formula; case; method; remark; W 4f7/2 core-level binding energy relative to EF (calibrated against one experimental peak) [eV]; ΔEB(W 4f7/2) relative to the substrate line [eV]
clean W(110) surface; "surface W atom (bonded to 10 W, and to 2 C of the adsorbate; level with the adsorbate-free surface's top heavy atom) beside intact adsorbed (2,4-dimethylpentadienyl)(ethylcyclopentadienyl)ruthenium, surface coverage 0.88 nm⁻²"; PBEsol ΔSCF on r2SCAN+rVV10 geometries; "its lab check passed, but had no case like this; partly dissociated, with a bond stretched by over 18%"; 31.08; -0.31